DFT results

originally bare monoclinic HfO2(-111) on which O has been replaced by 2 Br at 5.3 per nm², recoil ejection of HfBr2 from the surface, 12.2 eV recoil of HfBr2 as a whole along the outward surface normal, 3 Hf-Br and 1 Hf-O bonds to the surface, Hf 2.07 Å below the highest atom, 1.31 nm² cell, 0 K, single trajectory, departing fragment = kicked atoms plus any ligands still attached, minus any atoms that broke away; r2SCAN molecular dynamics (remark: may be off, as the trajectory didn't conserve energy well); magnetic moment within the departing fragment's atomic spheres at 20.04 fs: 0.00 Bohr magnetons; magnetic moment within the departing fragment's atomic spheres at 44.04 fs: 0.00 Bohr magnetons; magnetic moment within the departing fragment's atomic spheres at 71.81 fs: 0.00 Bohr magnetons; magnetic moment within the departing fragment's atomic spheres at 101.64 fs: 0.00 Bohr magnetons; magnetic moment within the departing fragment's atomic spheres at 139.95 fs: 0.00 Bohr magnetons; magnetic moment within the departing fragment's atomic spheres at 179.47 fs: 0.00 Bohr magnetons